According to LAK ΔSCF on r2SCAN geometries, an O atom (of a hydroxyl; neighbours Ga at 1.90 Å (which has 4 O), Ga at 1.95 Å (5 O); H at 1.002 Å; 1.0 Å from the defect) at interstitial H (charge +1; as a hydroxyl; nearest metals Ga at 2.2 Å, Ga at 2.4 Å, Ga at 2.5 Å, In at 2.9 Å and Ga at 3.3 Å) in non-crystalline In-Ga oxide of metal composition In:Ga = 1:2 (remark: a learned potential made the glass; without the cell's charged background, about 0.2 eV higher per unit of positive charge) has an oxygen 1s core-level binding energy minus its mean value in the film without defects of 1.55 eV.

According to PBEsol on HSE06 geometries, the Ga-Ga pair (Ga_Si–Ga_Si) in zinc-blende Si0.5Ge0.5 in F-43m (chemically ordered alloy, defect charge -1, total spin 1/2, approximate point group C_2v) (remark: the cell is far too small for this state) has a total net spin on gallium atoms of 0.07 electrons, a total net spin on germanium atoms of 0.53 electrons and a total net spin on silicon atoms of 0.40 electrons.

At the RPBE on r2SCAN geometries level, Bi diffusion via vacancies in ditungsten carbide in P-31m (substituting for W, as a complex with a vacant W site) (remark: not checked against measurements; activation energies built on it missed their lab check) shows a migration barrier within the (001) plane of 4.14 eV, an upper bound on the 3D migration barrier of 4.80 eV and a highest transition-state energy among the impurity hops, referenced to the ground-state impurity–vacancy complex of 4.14 eV.

According to rev-vdW-DF2 on r2SCAN+rVV10 geometries, one Kr atom in glassy MgSiO3 (at one cell's bottleneck, in a ring of 3 Mg, 3 Si and 6 O atoms, centred 1.19 Å from the nearest atom of the undisturbed glass, closest contact Kr to Mg 2.59 Å) (remark: not checked against measurements; a learned potential made the glass; bonds of the glass change; a lower path may be missing) has a percolation barrier for permeation through the glass, measured from the free gas of 4.32 eV and a bottleneck energy of the easiest diffusion path through the glass, relative to the most stable site of 3.85 eV.

At the RPBE//rev-vdW-DF2 level, CH adsorbed on Ir(100) (remark: the same calculation in rev-vdW-DF2 missed its lab check) shows a formation energy relative to CH4(g) and H2(g) of 0.57 eV.

At the r2SCAN+rVV10 level, a wurtzite GaN (0001) film sandwiched between short-circuited LaO-terminated LaNiO3(001) electrodes (8 cation planes thick, cubic perovskite LaNiO3 strained to fit the film, single domain, planes counted from the interface that the polarization points away from) (remark: not checked against measurements; an electrode reconstructed; an interface reacted) shows a Bader charge averaged over the cations in cation plane 7 of 1.61 e and a Bader charge averaged over the cations in cation plane 8 of 1.45 e.

According to HSE06 on r2SCAN geometries, an O atom (bonded to 3 Ga and 1 Zn; to 3 Ga without the defect; 2.80 Å from the defect) at an O vacancy holding one H (charge -1; as H on metal; the missing O was bonded to 3 Ga; nearest metals Ga at 1.6 Å, Ga at 1.7 Å, Ga at 2.1 Å, Ga at 3.2 Å and Ga at 3.6 Å) in non-crystalline Ga-Zn oxide of metal composition Ga:Zn = 5:1 (remark: such values missed their lab check; a learned potential made the glass; metals trap two of the electrons) has a C_Q(¹⁷O) of -3.49 MHz.

According to rev-vdW-DF2, an ordered monolayer of the carboxylic acid C5H10O2 (R-COOH → RCOO* + ½ H2, R = butyl) on bare Cu(110) (3.72 molecules per nm², 1 per cell) has a number of gauche defects in the tails of 0 per cell, a mean number of surface anchoring bonds of 2 per molecule and a bond length ⟨r(O_mol–Cu_surf)⟩ of 1.94 Å.

According to DFT-r2SCAN, cleavage through a sheet of Ge on Si sites in the (001) plane of MoSi2 in I4/mmm (C11b structure, 2.44 Ge per nm² or 1 per 4 primitive cells of the plane, neutral cell, cut between atomic planes 1.33 Å apart, with Si outermost on both sides) has a tensile stress across the cleavage plane when rigidly opened by 2.2 Å of 4.73 GPa.

According to DD-RSH-CAM, Ni on Al's site in Ga3AlP4 in P-43m (an ordered alloy) (remark: less sure for a partly filled d or f shell; this method missed its lab check) has a (0/−1) CTL above the VBM of 0.25 eV and a (0/−1) CTL below the CBM of 2.13 eV.

According to DFT-r2SCAN, F diffusion along the Σ11 (332)[1-10] symmetric tilt grain boundary in bcc Mo (remark: this method missed its lab check) has a sum of migration energy along [1-10] and any defect formation energy of 2.01 eV, a sum of migration energy along [11-3] and any defect formation energy of 1.06 eV, an activation energy in the easiest direction minus the bulk value of 0.49 eV and an effective boundary activation energy with segregation, Qgb + E_seg, minus the bulk activation energy (lowest-Q direction) of -1.95 eV.

According to r2SCAN+rVV10, zb-AlN:Ga,Lu with Ga on 8.33% and Lu on 8.33% of cation sites (fully relaxed, single Al40Ga4Lu4N48 SQS) has an effective coordination number of aluminum of 4.0, a mean interatomic distance from Al to its bonded neighbors of 1.899 Å, an effective coordination number of lutetium of 4.0, a mean interatomic distance from Lu to its bonded neighbors of 2.129 Å, an effective coordination number of gallium of 4.0 and a mean interatomic distance from Ga to its bonded neighbors of 1.957 Å.

At the DFT-r2SCAN level, Ti-site Ge in amorphous Ti38B25N37 (site-averaged) (remark: not checked against measurements; a learned potential made the glass) shows an E_sub with μ_Ge and μ_Ti set to the bulk elements of 4.19 eV.

According to DFT-HSE06, the Al-Lu pair (Al_Hf–Lu_Hf) in monoclinic hafnium oxide (charge -1, spin 1/2, about C1 symmetry, nucleus: O with 3 Hf at 2.04 to 2.13 Å, 4.92 Å from the atom with the most spin) (remark: this charge is never the stable one) has a ¹⁷O hyperfine coupling (Axx + Ayy + Azz)/3 of -2.71 MHz, an anisotropic ¹⁷O hyperfine coupling constant b (A∥ = a + 2b) of -2.24 MHz, a net spin within the atom's Voronoi cell of 0.012 electrons and a l = 1 component of the spin population in the atom's PAW sphere of 0.010 electrons.

At the DFT-HSE06 level, an O vacancy with one H 2.6 Å away (charge 0; as H on metal; the missing O was bonded to 4 In; the metals nearest to the vacant site are In at 2.1 Å, In at 2.2 Å, In at 2.6 Å, In at 2.7 Å and Ga at 3.6 Å) in amorphous InGaZnO4 of low density (5.53 g/cm³) (remark: not checked against measurements; a learned potential made the glass) shows an excess energy over the mean of the next higher and next lower charge states (positive means never the ground state) of 1.04 eV.

At the HSE06 ΔSCF on r2SCAN+rVV10 geometries level, a surface Si atom (bonded to 3 O, and to O of the adsorbate; 1.7 Å below the adsorbate-free surface's top heavy atom) beside intact adsorbed OH on amorphous SiO2 with 4.1 OH per nm² (coverage 0.69 per nm²) (remark: its lab check passed, but had no case like this; one small patch, and a learned potential made the glass; the surface is metastable, as it has a lower form; a bond of the surface opens) shows a Si 2p3/2 binding energy (referenced to the vacuum level of the adsorbate-free surface, calibrated to one measured line) of 108.34 eV and a silicon 2p3/2 core-electron binding energy shift (ΔCEBE) from the same level in the substrate of -0.57 eV.

At the DFT-HSE06 level, hydrogen interstitial near the interface between orthorhombic HfO2(100) and amorphous Al2O3 (d = 3.5 Å from interface 1 into a-Al2O3, bonding: 1 O (q = +1), 2 Al (q = -1)) (remark: one site in one model; its depth differs with its charge; this method missed its lab check; includes rebonding) shows an offset ΔQ of the potential energy minima in the configuration coordinate diagram, +1/-1 of 9.9 amu^½ Å.

At the r2SCAN ΔSCF level, N on O's site next to Sr on Hf's site in HfZrO4 in Pc (polar orthorhombic phase, Hf and Zr in alternate (001) planes, charge -1, on the O site with 2 Hf at 2.12 to 2.24 Å and 2 Zr at 2.15 to 2.26 Å, atom: Sr with 7 O at 2.30 to 2.87 Å and 1 N at 2.53 Å, part of the defect) (remark: such values missed their lab check, which had only other elements) shows a Sr 3d core-level binding energy shift relative to substitutional Sr on the Hf site in charge state -2 of 0.61 eV, an initial-state term of ΔEB(Sr 3d) (reference: Sr on the Hf site, defect charge -2) of 0.63 eV and a final-state contribution to the Sr 3d core-level shift relative to Sr on the Hf site in charge state -2 of -0.02 eV.

According to DD-PBE0 on HSE06 geometries, P on Ge's site next to Y on Ge's site in α-quartz GeO2 in P3121 (charge +1, spin 1/2, about C1 symmetry, nucleus: Ge with 4 O at 1.74 Å, 3.68 Å from the atom with the most spin) (remark: a lower, rearranged state exists; the isotropic part lacks core polarization) has an isotropic ⁷³Ge hyperfine constant of 0.52 MHz and a b(⁷³Ge) (hyperfine tensor with A∥ = a + 2b) of -0.05 MHz.

At the RPBE//r2SCAN+rVV10 level, the etch step (*N)(*O)2Si(NH2) + HF(g) → (*O)2SiF(NH2) + *NH (HF breaking the Si-N back bond) on NH2/OH/NH-terminated a-Si2N2O (1.7, 3.4 and 3.4 groups/nm², respectively) (1.18 nm² slab cell, reaction at the Si with starting bonds of 1.63 and 1.64 Å to O and 1.71 and 1.72 Å to N, of which the 1.72 Å one is cleaved) (remark: r2SCAN+rVV10 missed its lab check on barriers; a lower path may exist; its edge-sharing tetrahedra may be unusually reactive; one patch of a glass that a learned potential made; one site of one small amorphous model; the surface is metastable, as it has a lower form) shows a ΔE‡ relative to the adsorbed reactants of 1.43 eV, a transition-state energy relative to the separated reactants of 0.82 eV and a backward barrier of 0.94 eV.

According to HSE06 on r2SCAN geometries, an O atom (neighbours In at 2.08 Å (which has 5 O), In at 2.22 Å (6 O), In at 2.44 Å (5 O), In at 2.52 Å (5 O); 3.9 Å from the defect) at an O vacancy holding two H (charge 0; as two H on metals; the missing O was bonded to 3 In and 1 Zn; nearest metals In at 2.1 Å, In at 2.1 Å, Zn at 2.3 Å, In at 2.5 Å and Zn at 2.9 Å) in amorphous In-Ga-Zn oxide (In:Ga:Zn = 3:1:1) (remark: such values missed their lab check; a learned potential made the glass) has a C_Q(¹⁷O) of -3.65 MHz and an asymmetry parameter of the nuclear quadrupole interaction of 0.53.

At the harmonic transition-state theory on RPBE//rev-vdW-DF2 level, the elementary step Si3H8* ⟶ SiH3SiH2* + SiH3* on NbSi2(10-12) (Si termination) precovered with 3.9 N(CH3)2/nm² (1.53 nm² surface supercell) (remark: the surface itself rearranges; the layer rearranges into a higher form than its reference, and a lower one may exist; any barrier to entering the layer is left out; only an estimate, as no saddle converged) shows a log₁₀ of the reaction probability per gas-surface collision at 300 °C, without blocking by the layer of -28.3.

According to DFT-r2SCAN, K diffusion via vacancies in vanadium nitride in P-6m2 (substituting for V, as a complex with a vacant V site) (remark: this method missed its lab check; a structure wasn't relaxed in its final electronic state) has an activation energy of diffusion at a fixed vacancy concentration of 1.65 eV.

According to r2SCAN+rVV10, a surface O atom (bonded to H and Si, and to Zr of the adsorbate; donating an H bond to Cl; level with the adsorbate-free surface's top heavy atom) beside reacted ZrCl4 (split into Cl3Zr (on O) and Cl (with no bond to the surface)) on silicon (111) surface with one OH bonded to every outermost atom (coverage 0.87 × 10¹⁴ cm⁻²) (remark: an idealized termination; other products may be lower) has an oxygen–hydrogen bond length of 1.07 Å, an oxygen–silicon bond length of 1.72 Å, a r(O_surf–Zr_ads) of 2.18 Å and a length of the hydrogen bond donated to chlorine, measured between H and the acceptor of 1.74 Å.